First-principles data

Calculations on a Ga atom (bonded to 4 O; 4.00 Å from the defect) at an O vacancy (charge 0; the missing O was bonded to 2 In, 1 Ga and 1 Zn; nearest metals Ga at 1.5 Å, Zn at 1.8 Å, In at 2.0 Å, In at 2.5 Å and Zn at 3.3 Å) in melt-quenched amorphous InGaZnO4 (quench rate 3 K/ps) with LAK on r2SCAN geometries (remark: such values missed their lab check; a learned potential made the glass) yield a ⁷¹Ga QCC (C_Q) of 12.6 MHz.